Simulation summary

Al2Sr3As4 (space group C2/c), at p = 1.5 GPa by HSE => calculated VBM–CBM gap 1.75 eV
GaYP2 (space group P-4m2) by r²SCAN => calculated VBM–CBM gap 0.51 eV
Ni5Pd (space group Cmmm) by HSEsol (remark: doubtful: the cell isn't fully relaxed) => calculated VBM–CBM gap 0.00 eV
Ti4B3C (space group Cm) by GGA-PBEsol => calculated VBM–CBM gap 0.00 eV
Au2SiSe3 (space group Cc) by RS-DDH => calculated VBM–CBM gap 1.87 eV
NiRh4 (space group C2/m) by DFT-LDA => calculated VBM–CBM gap 0.00 eV
PSe2S3F (space group P1) by evGW0@r²SCAN => calculated VBM–CBM gap 2.29 eV
BeCu2Br4 (space group I-42m) by r²SCAN+D4 => calculated VBM–CBM gap 2.32 eV